Task: estimate the r2SCAN+rVV10 result for a wurtzite-phase Zn0.67Mg0.33O (0001) layer between two grounded Mo-terminated MoN (0001) contacts (8 cation planes thick, ordered alloy with zigzag chains of the rarer cation, NiAs-type MoN strained to fit the film, single domain) (remark: not checked against measurements; an interface reacted).
Answer: εzz at the film center (relative to bulk at the same in-plane lattice) 0.1 %